Relaxed structures from a DFT study of these cases:
- bulk wurtzite Al0.67Sc0.33N; ordered alloy with zigzag chains of the rarer cation, stress-free
- bulk fcc Pt; stress-free
- a shorted capacitor of wurtzite Al0.67Sc0.33N (0001) between Pt(111) electrodes; 8 cation planes thick, ordered alloy with zigzag chains of the rarer cation, fcc Pt strained to fit the film, single domain

They can include metastable forms, forms that only their symmetry keeps from distorting, and reference structures, such as a clean host or a free molecule. Many lattices were held, and may come from another functional. Learned potentials proposed many of the starting structures, and made any amorphous part.

A periodic stack of film and electrode (16 Al, 1 F, 24 N, 20 Pt and 8 Sc atoms), relaxed in r2SCAN+rVV10 with its third lattice vector free:
69
Lattice="5.6364 0 0 -2.8182 4.9051 0 -0.021 0.7298 31.5577" pbc="T T T"
Al 2.819 1.688 -0.001
Al -0.003 3.247 0
N 2.899 1.802 1.886
N 0.08 3.135 1.886
N 2.664 4.922 2.025
Sc -0.89 4.921 2.334
Al 4.68 1.687 2.448
Al 1.862 3.25 2.447
N 4.607 1.795 4.337
N 1.789 3.145 4.337
N -0.799 4.923 4.534
Sc 2.75 4.923 4.811
Al 2.828 1.699 4.909
Al 0.01 3.242 4.909
N 2.905 1.8 6.8
N 0.086 3.142 6.8
N 2.673 4.924 6.993
Sc -0.879 4.924 7.27
Al 4.684 1.696 7.373
Al 1.866 3.246 7.373
N 4.609 1.791 9.258
N 1.792 3.151 9.258
N -0.806 4.924 9.481
Al 2.83 1.708 9.837
Al 0.013 3.234 9.834
Sc 2.743 4.924 9.771
N 2.914 1.819 11.715
N 0.098 3.122 11.709
N 2.669 4.925 12.022
Sc -0.829 4.92 12.179
Al 4.667 1.733 12.341
Al 1.847 3.213 12.34
N 4.58 1.821 14.224
N 1.763 3.13 14.226
N -0.773 4.912 14.325
Sc 2.778 4.927 14.469
Al 2.795 1.686 14.838
Al -0.006 3.25 14.864
F -2.802 5.257 16.56
N 2.842 1.792 16.709
N 0.029 3.096 16.759
Al 4.566 1.708 17.421
Sc -0.741 4.883 17.561
Al 1.658 2.893 17.699
N 1.284 4.912 18.632
Pt 2.914 4.042 19.576
Pt 1.349 1.638 19.829
Pt 4.228 1.681 19.881
Pt -0.034 4.076 20.013
Pt -1.419 3.233 22.093
Pt -0.011 0.762 22.159
Pt 2.792 0.809 22.202
Pt 1.434 3.24 22.192
Pt -0.043 2.407 24.415
Pt 2.79 2.402 24.41
Pt 1.368 4.844 24.425
Pt -1.453 4.855 24.407
Pt 4.125 1.558 26.608
Pt 2.819 3.979 26.62
Pt 1.38 1.64 26.673
Pt -0.051 4.047 26.687
Pt 5.546 0.732 28.666
Pt -1.381 3.073 28.956
Pt 1.439 3.303 28.983
Pt 2.569 0.724 29.069
N -1.097 2.593 30.984
N 1.721 3.805 30.992
N 2.067 0.746 31.213
Sc 5.554 0.747 31.308

A periodic stack of film and electrode (16 Al, 1 F, 24 N, 20 Pt and 8 Sc atoms), relaxed in r2SCAN+rVV10 with its third lattice vector free:
69
Lattice="5.6364 0 0 -2.8182 4.9051 0 -0.684 1.926 31.9689" pbc="T T T"
Al -0.076 3.252 0.06
N 3.009 1.844 1.837
N 0.138 3.102 1.893
N 2.673 4.915 1.898
Sc -0.864 4.938 2.258
Al 1.932 3.26 2.442
Al -0.886 1.657 2.473
N -0.949 1.759 4.345
N 1.87 3.139 4.319
N -0.743 4.912 4.484
Al 2.894 1.675 4.912
Al 0.078 3.238 4.899
Sc 2.832 4.901 4.882
N 2.974 1.785 6.797
N 0.159 3.135 6.79
N 2.75 4.91 7.029
Sc -0.792 4.911 7.332
Al 4.753 1.696 7.401
Al 1.933 3.223 7.406
N 4.674 1.797 9.28
N 1.854 3.126 9.284
N -0.722 4.914 9.492
Sc 2.815 4.914 9.786
Al 2.901 1.695 9.892
Al 0.082 3.228 9.894
N 2.979 1.797 11.768
N 0.161 3.125 11.77
N 2.737 4.914 11.955
Sc -0.804 4.914 12.26
Al 4.753 1.689 12.375
Al 1.936 3.233 12.375
N 4.68 1.789 14.257
N 1.863 3.13 14.256
N -0.72 4.911 14.413
Sc 2.836 4.912 14.753
Al 2.898 1.678 14.852
Al 0.08 3.239 14.852
N 2.968 1.775 16.737
N 0.153 3.135 16.737
N 2.729 4.909 16.912
Al 1.937 3.232 17.35
Al 4.751 1.68 17.352
Sc -0.81 4.906 17.361
Pt 4.455 2.496 19.736
Pt -2.596 4.975 19.711
Pt 1.647 2.531 19.76
Pt 0.253 4.977 19.826
Pt 0.212 1.674 22.049
Pt -1.199 4.146 22.018
Pt 3.038 1.692 22.079
Pt 1.638 4.132 22.084
Pt 0.21 3.325 24.27
Pt 3.048 3.327 24.283
Pt -1.195 5.785 24.296
Pt 1.617 5.761 24.319
Pt 1.652 2.547 26.521
Pt 4.453 2.537 26.488
Pt 0.171 4.954 26.546
Pt 3.064 4.97 26.51
Pt 0.327 1.809 28.718
Pt 2.991 1.742 28.784
Pt 1.639 4.156 28.777
Pt -1.243 4.14 29.019
N 1.713 5.88 29.737
N -1.639 3.807 31.203
Sc -0.625 1.982 31.607
N 1.405 1.953 31.828
F 1.042 4.872 31.756
Al 2.315 3.507 31.961
